Relaxed structures from a DFT study of an ordered monolayer of the phosphonic acid C8H19O3P (R-PO(OH)2 → RPO3H* + ½ H2, R = octyl) on bare TiC(100)

They can include metastable forms, forms that only their symmetry keeps from distorting, and reference structures, such as a clean host or a free molecule. Many lattices were held, and may come from another functional. Learned potentials proposed many of the starting structures, and made any amorphous part.

A slab (44 C, 36 H, 6 O, 2 P and 28 Ti atoms), relaxed in rev-vdW-DF2 with the first 28 atoms held:
116
Lattice="-5.9315 7.6262 0 -5.9315 -3.3894 0 0 0 42" pbc="T T F"
Ti -6.355 -1.271 1
C -4.237 -0.847 1
Ti -2.118 -0.424 1
C 0 0 1
C -6.779 0.847 1
Ti -4.66 1.271 1
C -2.542 1.695 1
C -9.321 2.542 1
Ti -7.202 2.966 1
C -5.084 3.389 1
Ti -2.966 3.813 1
Ti -9.745 4.66 1
C -7.626 5.084 1
Ti -5.508 5.508 1
C -6.355 -1.271 3.16
Ti -4.237 -0.847 3.16
C -2.118 -0.424 3.16
Ti 0 0 3.16
Ti -6.779 0.847 3.16
C -4.66 1.271 3.16
Ti -2.542 1.695 3.16
Ti -9.321 2.542 3.16
C -7.203 2.966 3.16
Ti -5.084 3.389 3.16
C -2.966 3.813 3.16
C -9.745 4.661 3.16
Ti -7.626 5.084 3.16
C -5.508 5.508 3.16
C -5.932 -3.381 5.306
Ti -6.346 -1.293 5.334
C -4.237 -0.853 5.305
Ti -2.124 -0.408 5.332
C -6.776 0.847 5.302
Ti -4.639 1.277 5.332
C -2.548 1.691 5.325
C -9.326 2.538 5.299
Ti -7.186 2.967 5.292
C -5.08 3.385 5.304
Ti -2.979 3.795 5.316
Ti -9.77 4.679 5.317
C -7.621 5.088 5.308
Ti -5.512 5.504 5.313
Ti -6.777 0.848 7.364
Ti -9.31 2.546 7.362
C -9.693 4.627 7.442
Ti -7.636 5.077 7.383
C -6.39 -1.243 7.461
C -2.108 -0.434 7.481
C -8.877 0.464 7.472
C -4.683 1.247 7.456
C -7.219 2.965 7.479
C -5.509 5.499 7.471
Ti -4.238 -0.833 7.572
Ti -2.53 1.706 7.572
Ti -5.101 3.394 7.565
Ti -5.935 7.59 7.571
O -5.733 -3.275 9.556
O -4.353 -1.076 9.562
O -4.966 3.204 9.585
O -2.706 1.931 9.709
H -8.455 1.247 9.95
P -5.124 -2.127 10.374
P -3.713 2.884 10.398
H -7.16 -1.439 10.628
O -8.869 0.866 10.76
H -9.239 4.183 10.937
O -6.308 -1.422 11.171
H -2.862 -0.959 11.648
C -9.901 4.81 11.567
H -4.849 1.353 11.723
C -4.23 2.23 11.994
H -7.156 4.871 12.089
H -10.44 4.12 12.238
C -3.136 -1.782 12.332
H -4.913 2.977 12.437
H -2.372 1.209 12.451
H -8.009 0.344 12.921
C -7.788 5.245 12.92
C -3.117 1.828 12.975
H -3.749 -1.333 13.136
H -0.864 -0.474 13.126
H -5.021 5.425 13.444
H -8.034 4.365 13.545
H -3.567 1.17 13.741
C -2.419 3 13.671
C -6.996 6.258 13.746
H -6.428 -1.339 13.84
H -3.15 3.529 14.312
C -5.673 5.719 14.291
C -7.15 -0.833 14.508
H -6.183 1.105 14.478
H -10.732 4.287 14.612
H -7.622 6.612 14.589
H -8.878 2.592 14.792
H -5.859 4.792 14.871
C -6.449 0.325 15.221
C -10.868 3.341 15.172
H -4.489 -0.592 15.27
H -1.533 1.803 15.254
C -9.507 2.85 15.665
H -7.153 0.806 15.927
H -4.206 1.824 15.93
C -5.189 -0.102 15.975
H -8.623 4.819 15.989
H -5.572 6.989 16.042
H -9.642 1.907 16.228
C -8.782 3.875 16.537
H -5.453 -0.878 16.721
H -2.495 0.12 16.723
C -4.468 1.051 16.677
H -7.797 3.507 16.864
C -3.209 0.598 17.415
H -5.163 1.539 17.386
H -9.369 4.115 17.439
H -2.691 1.441 17.899
H -3.452 -0.142 18.196
